Task: estimate the r2SCAN+rVV10 result for a-Al$_{2}$O$_{3}$-SiO$_{2}$ (molar ratio 49.3:50.7) (remark: a learned potential made the glass).
Answer: harmonic heat capacity (500 K) 0.999 J/(g K) and harmonic heat capacity (600 K) 1.06 J/(g K)